DFT results

According to r2SCAN-D4//ωB97X-D3(BJ), the gas-phase ion-pair dissociation e⁻ + MoOCl2 → MoOCl⁺ + Cl⁻ + e⁻ (remark: not checked against measurements) has a 0 K thermochemical limit for the reaction of 9.25 eV.

At the a mean-field microkinetic model on optB88-vdW//rev-vdW-DF2 (worse than guessing on published processes) level, thermal IrAl ALD (starting surface: Al/Ir-terminated IrAl(110), dose order: Ir(acac)3, AlCl3, H2) (doses: 10 Pa for 2 s then 100 Pa for 10 s then 100 Pa for 10 s, with 5 s purges, acac: acetylacetonate) (remark: this model missed its lab check; the model has no sink for the precursor's carbon, so any that stays limits growth; no growth of IrAl, with solid Al2O3 favoured; that may be false, as this functional puts deposition too far uphill) shows a net number of Al atoms deposited per unit area per cycle at 100 °C of 0.00 atoms/nm², a net number of Ir atoms deposited per unit area per cycle at 100 °C of 0.00 atoms/nm², a net number of Al atoms deposited per unit area per cycle at 400 °C of 0.085 atoms/nm² and a net number of Ir atoms deposited per unit area per cycle at 400 °C of 0.085 atoms/nm².

At the transition-state theory on r2SCAN+rVV10 level, the reaction O-[C3H9Si]* + MoOF4 → O-MoOF3* + [C3H9Si]F at a full inhibitor layer of (dimethylamino)trimethylsilane (bound by SiMe3(NMe2) + H* → SiC3H9* + C2H7N; 2.7 per nm²), less one molecule per cell, on OH-terminated amorphous Al2O3 (7.2 OH nm⁻²) (1.11 nm² cell, gas at 10 Pa) (remark: not checked against measurements; an unconfirmed saddle; one patch of a glass that a learned potential made; the slab has a lower form; with estimated vibrations) shows a log10 of the pre-exponential factor for the reaction from the adsorbed state in s⁻¹ at 400 °C of 12.5 and a log10 of the first-order rate constant for reaction of the adsorbed species, in s⁻¹, at 400 °C of 4.4.

According to rev-vdW-DF2, CH3NH adsorbed on Si/Ti-terminated C54-TiSi2(131) (axes a < b < c) has a sum of net atomic Bader charges over the adsorbate of -0.72 e, a ΔΦ upon adsorption (1 adsorbate per 1.11 nm²) of -0.43 eV and a maximum harmonic vibrational wavenumber of the adsorbate of 3347 1/cm.

At the ωB97X-D3(BJ) level, the transition state of the gas-phase silylation Ir(C2H4)2Cp + SiH4 → Ir(C2H4)2(SiH3) + CpH (singlet path, step 2 of 2) shows a distance between the H and C atoms that become bonded in the reaction of 1.66 Å and a Mayer bond order of the H–C bond formed in the reaction of 0.28.

According to HSE06 ΔSCF on r2SCAN geometries, an O atom (neighbours Zn at 1.96 Å (which has 4 O), In at 2.17 Å (4 O), In at 2.18 Å (6 O), In at 2.22 Å (5 O); 2.86 Å from the defect) at an O vacancy holding one H (charge +1; as H on metal; the missing O was bonded to 2 In and 2 Zn; nearest metals Zn at 1.9 Å, In at 2.1 Å, In at 2.5 Å, Zn at 3.0 Å and Ga at 3.4 Å) in amorphous indium gallium zinc oxide with an atomic ratio of In:Ga:Zn = 1:1:2 (remark: not checked against measurements; a learned potential made the glass; without the cell's charged background, about 0.2 eV higher per unit of positive charge) has an O 1s core-level shift (CLS) from the mean O binding energy in the pristine film of 0.44 eV.

At the r2SCAN level, F interstitial in low-density amorphous InGaZnO4 (5.53 g/cm³) (at a site where it rests at charge -1 as a fluoride ion, with F bonded to Zn at 1.92 Å, Zn at 2.02 Å, In at 2.39 Å, Fermi level at the conduction band minimum, against ½F2) (remark: a learned potential made the glass; not checked against measurements; one site in one model) shows an E_f (q = -1) of -3.43 eV.

According to HSE06 on r2SCAN+rVV10 geometries, 4H hexagonal KNbO3 (stress-free, space group P21) (remark: not checked against measurements; the 4H hexagonal cell's phonons weren't tested) has a calculated E_gap of 4.0 eV.

At the PBE0-D3(BJ) on r2SCAN+rVV10 geometries level, the reaction Zr-O + H2O → Zr-OH + H-O of one molecule with one Zr-O bond in amorphous phase of Zr2Al2O7 (at one 2.06 Å bond picked as typical, with the attacked Zr bonded to 8 O, and the leaving O to 3 Zr at angles of 111° and 121° to the bond) (remark: barely checked against measurements; a learned potential made the glass; other bonds change too; probably about 0.2 eV too low, to judge by coupled cluster on molecules; the search is unsure in glasses with a metal; the highest of 2 saddles; the attacked bond doesn't fully break; a higher saddle may lie on the way) shows a TS energy (relative to the isolated molecule and bare glass) of 1.97 eV.

At the rev-vdW-DF2 level, the band of the bend of GeH bonded to Ge and two Si (2 modes per cell) at the reacting site before the step Si-H* + HfCl4 → Si-HfCl3* + HCl on H/Si0.5Ge0.5(100)-(2×1) with two H per dimer (one on each atom) (1.2 nm² cell) (remark: not checked against measurements; one random arrangement of the alloy) shows an IR intensity per cell with the field normal to the surface of 0.3 km/mol.

According to r2SCAN+rVV10, a surface N atom (bonded to 2 H and Si, and to Hf of the adsorbate; donating an H bond to N; level with the adsorbate-free surface's top heavy atom) beside intact adsorbed Hf(OEt)4 on (0001) face of beta-Si3N4 bearing 6.0 NH2 and 6.0 NH species per square nanometre (coverage 0.67 per nm²) has a bond distance R(N–H) of 1.02 Å, a bond distance R(N–Si) of 1.77 Å, a distance from surface N to the bonded Hf atom of the adsorbate of 2.35 Å and a H-bond distance between its own H and the accepting N atom of 2.05 Å.

At the PBEsol on rescaled r2SCAN geometries (VASP) level, interstitial Cu atom at an intrinsic stacking fault (ISF) on (111) in germanium in Fd-3m (charge +1) (remark: not checked against measurements) shows a minimum segregation energy over the fault sites (E_seg < 0 when bound) of -0.142 eV.

At the r2SCAN+rVV10 level, a 4-atom Cu cluster on bare bixbyite In2O3(111) (lowest heaped or upright form) shows a closest Cu···Cu contact within the cluster of 2.34 Å, a distance to the nearest surface O atom of 1.83 Å, a Σq_Bader over the cluster atoms of 1.14 e, a sum of the Hirshfeld spin moments of the cluster atoms of 0.0 μ_B and a binding energy of the cluster to the surface, relative to the free cluster in the same frozen geometry (positive if bound) of 6.02 eV.

According to RPBE//r2SCAN+rVV10, the reaction C5H13O2Si* + H2O → C5H14O2Si + OH* at a full inhibitor layer of trimethoxy(propyl)silane (bound by Si(nPr)(OMe)3 → SiC5H13O2* + CH2O* + ½ H2; 2.0 per nm²) on bare Mo(110) (1.54 nm² cell) (remark: r2SCAN+rVV10 missed its lab check on layers' densities and losses; the saddle may be that of another motion) has an activation barrier relative to the adsorbed state of 0.39 eV, a transition-state energy relative to the separated reactants of 0.80 eV and a largest Ea from a path minimum of 1.59 eV.

At the r2SCAN+rVV10 + transition-state theory with a kT/h prefactor level, a non-defective Si–O linkage near the a-SiO2/a-InGaZnO4 heterointerface (model 2) (2.1 Å into the amorphous SiO2 from interface 1, total charge 0, reaction: Si-O + a free H atom → Si• + H-O) (remark: one path at one site in one model; an end point may not be fully relaxed; a higher saddle may be missing; more than one step, with one saddle converged; not checked against measurements) shows a log10(k_forward [s⁻¹]), ZPE included, at 125 °C of 1.7 and a log10(k_forward [s⁻¹]), ZPE included, at 400 °C of 6.5.

At the ωB97M-V/SMD//B3LYP-D4 level, the aqueous cleavage of the Si-N bond of SiF-NH at a corner of the cage Si4(NH)6, whose other corners bear H (a cluster model of silicon nitride) by acid hydrolysis with H3O⁺ (3 further explicit waters, etchant at 1 mol/L, associative path) (remark: this method missed its lab check; ωB97M-V's Si-N barriers are far below those from measured etch rates) shows a ΔG‡ at 25 °C (maximum rise in G from the reactants or any prior minimum) of 13.0 kJ/mol and a log10 of the reaction rate per bond in 1/s from the Eyring equation at 25 °C with 1 M etchant of 10.5.

According to PBEsol + Landauer transport, Cl at the Σ17 (410)[001] symmetric tilt grain boundary in fcc Cu (substituting for Cu, 1.26 solute atoms per nm²) (remark: the same calculation in r2SCAN missed its lab check on pure metals' clean boundaries; may not be converged) has an excess specific resistance relative to the clean boundary of 0.172 fΩ m², a Sharvin-corrected specific resistance of 0.300 fΩ m², an electron reflection coefficient R (mean) of 25.5 % and a Landauer conductance per unit cross-sectional area of 0.8488 ×10¹⁵ S/m².

At the r2SCAN+rVV10 level, the band of the antisymmetric Mo-Cl stretch of Cl bonded to Mo (one mode per cell) at the reacting site after the step O-MoCl4* + H2O + H2O → O-MoCl3(OH)* + HCl + H2O (earlier: MoCl5 binds at O-H and loses Cl as HCl) on α-cristobalite SiO2(101) with 4.9 single silanols per nm² (1.6 nm² cell) (remark: such values missed their lab check in r2SCAN+rVV10; the product may have lower forms; less sure, as it couples to atoms that were held) shows a harmonic frequency of 369 1/cm and a harmonic band position after H → D exchange of 367 1/cm.

According to HSE06 ΔSCF, an Al atom (bonded to 4 O at 1.74 to 1.76 Å; 4.3 Å into the amorphous Al2O3 from the interface) in a stack of amorphous In3GaZn2O8 with an amorphous Al2O3 overlayer (remark: atoms' shifts narrowly missed their lab check; one small model of the interface; the frozen core made Al's shifts 12% off in test molecules) has a ΔEB(Al 2p) referenced to the average line position inside the a-Al2O3 layer of -0.52 eV.

According to HSE06 at r2SCAN's lattice, Si on Hf's site next to Si on Hf's site in monoclinic HfO2 in P21/c (charge 0, C1 symmetry, local vibrational mode: the 2nd highest of 2, mainly a stretch of O-Si) (remark: its lab check passed, but had no case like this; may lie within the host's longitudinal optical band) has a harmonic vibrational frequency of 873 1/cm.

According to ωB97M-V//ωB97X-D3(BJ), the gas-phase dissociation ZnCl(NSi2H6) → Zn(NSi2H6) + Cl (remark: not checked against measurements) has a ΔE_diss(0 K) of 4.54 eV.

At the rev-vdW-DF2 level, the reaction Al(CH3CH(CH2)CH3)2* + CuCl* → Al(CH3CH(CH2)CH3)2Cl* + Cu* on Al-terminated θ-CuAl2(001) (remark: the saddle has no imaginary mode on a rigid slab; the surface itself rearranges) shows a d(Cu–Cl) at the transition state for the bond being cleaved of 2.84 Å, an Al-Cl bond length in the transition state (forming bond) of 3.58 Å and a ZPVE correction to the forward barrier height of 0.01 eV.

At the PBEsol level, the band of the antisymmetric Al-N stretch of NH bonded to three Al (mixed with the skeletal bend at NH bonded to three Al; one mode per cell) at the reacting site after the step N-H* + Hf(NEtMe)4 → N-Hf(NEtMe)3* + HNEtMe on AlN(10-10) surface with each top-layer Al capped by one NH2 and each top-layer N by one H (0.9 nm² cell) (remark: not checked against measurements; the product may have lower forms; rough, from few k-points) shows an in-plane infrared intensity Ix + Iy per cell of 230 km/mol.

At the PBEsol + defect scattering theory level, an interstitial oxygen atom (O_{i}) in zirconium monosilicide in Cmcm (remark: not checked against measurements) shows an orientationally averaged specific residual resistivity (dilute limit) of 22.1 μΩ cm per at.%.

At the HSE06-D3(BJ)//r2SCAN+rVV10 level, the reaction Co* + CH3CN(g) → Co(CH3CN)* at a top Co atom (originally bonded to 5 Cl) on CoCl2(10-14) facet (1.49 nm² cell) (remark: not checked against measurements) shows a reaction energy of the ligand's uptake of -0.77 eV.

According to PBE0-D3(BJ), gaseous SiBr(OMe)3 has a dipole moment μ of 0.20 D, an E_HOMO of -8.30 eV, a calculated ε_LUMO − ε_HOMO of 8.09 eV, a zero-point vibrational correction of 342.8 kJ/mol, a S⦵(298 K) of 454 J/(mol K) and a calculated harmonic wavenumber of the strongest IR absorption band of 1157 1/cm.

According to r2SCAN ΔSCF on r2SCAN+rVV10 geometries, a surface W atom (bonded to 10 W, and to 3 C of the adsorbate; level with the adsorbate-free surface's top heavy atom) beside reacted thiophene (split into C4H4 (on W) and S (on W)) on bare (110)-oriented tungsten surface (coverage 0.88 per nm²) (remark: its lab check passed, but had no case like this; other products may be lower) has a W 4f7/2 core-level binding energy relative to EF (calibrated against one experimental peak) of 31.19 eV, an EB(W 4f7/2) − EB(substrate W 4f7/2) of -0.20 eV, an initial-state contribution to the W 4f7/2 core-level shift relative to the substrate peak of -0.12 eV and a W 4f7/2 final-state shift vs. the substrate line of -0.08 eV.

According to LAK on r2SCAN geometries, an H atom (of a hydroxyl; nearest O at 0.975 and 2.06 Å; its O has Ga at 1.94 Å (which has 5 O), In at 2.26 Å (7 O)) at interstitial H (charge -1; as a hydroxyl; nearest metals Ga at 2.4 Å, In at 2.6 Å, Zn at 2.7 Å, In at 2.7 Å and In at 2.9 Å) in amorphous indium gallium zinc oxide with an atomic ratio of In:Ga:Zn = 3:1:2 (remark: such values missed their lab check, which had only other elements; a learned potential made the glass; metals trap two of the electrons, and in HSE06 such forms are almost never as stable as charge +1; includes a lasting rearrangement of the glass) has a nuclear quadrupole coupling constant C_Q of ²H of 0.263 MHz and a quadrupolar asymmetry parameter ηQ of 0.07.

At the HSE06 level, Zn on Ti's site in cubic SrTiO3 in Pm-3m shows a minimum stable charge q_min of -2 e.

According to scalar-relativistic LDA, an isolated pair of neutral Si and Cu atoms (lowest electronic state found, spin-unrestricted) (remark: unlike r2SCAN's) has a 2M_S at R = 0.7 Å of 1 and a 2M_S at R = 1.4 Å of 1.

According to r2SCAN with semicore states, a Ga atom (bonded to 4 O at 1.81 to 1.89 Å) (the higher in coupling of 2 such) in amorphous Ga-Zn oxide (Ga:Zn = 1:2) (defect-free, quenched sample 1) (remark: such values missed their lab check; a learned potential made the glass) has a ⁷¹Ga quadrupole coupling constant (C_Q) of 12.5 MHz.

At the ωB97M-V//PBE0-D3(BJ) level, the gas-phase reaction V(NtBu)(NMe2)3 → V(NtBu)(NMe2)2 + NMe2 (remark: not checked against measurements; unsure, as CCSD(T) disagrees) shows a bond dissociation enthalpy at 298 K of 266.9 kJ/mol, a Gibbs free energy of reaction at 298 K and 1 bar of 205 kJ/mol, a Gibbs free energy of reaction at 500 K and 1 bar of 163 kJ/mol and a Gibbs free energy of reaction at 700 K and 1 bar of 121 kJ/mol.